| Formula | Symmetry | Theory | E_form [eV per atom] |
|---|---|---|---|
| rhombohedral Pt6MgLa2B | R-3m, no. 166 | DFT-r2SCAN | -0.9 |
| rhombohedral PtRh2RuLa6 | R3, no. 146 | DFT-r2SCAN | -0.7 |
| rhombohedral TcPdF6 | R-3, no. 148 | DFT-r2SCAN | -2.1 |
| tetragonal SnAu2AgTe4 | I-42m, no. 121 | r2SCAN+rVV10 | -0.1 |
| hexagonal Mn12Lu2P7 | P-6, no. 174 | DFT-r2SCAN | -0.8 |
| C5H9NO3 | P21/c | r2SCAN+rVV10 | -0.5 |
| trigonal PbAs4Te7 | P-3m1, no. 164 | r2SCAN+rVV10 | -0.1 |
| Ce4C2I2Br3 | C2/m | r2SCAN+rVV10 | -1.5 |
| monoclinic CuSnP2O8 | P21/m, no. 11 | r2SCAN+U | -2.1 |
| orthorhombic Ga2PbO5 | Cmcm, no. 63 | DFT-r2SCAN | -1.6 |
| monoclinic C3H4N4Na2O7 | C2/c, no. 15 | r2SCAN+rVV10 | -0.7 |
| monoclinic AuO | P21/c, no. 14 | DFT-r2SCAN | -0.1 |
| triclinic IrHf3Sr4O12 | P-1, no. 2 | DFT-r2SCAN | -3.2 |
| orthorhombic InAg2F5 | Pnma, no. 62 | DFT-r2SCAN | -2.0 |
| orthorhombic Ag2Y3Ca | Pmc21, no. 26 | DFT-r2SCAN | -0.2 |
| tetragonal Sn2PdMgBa | I-4m2, no. 119 | DFT-r2SCAN | -0.6 |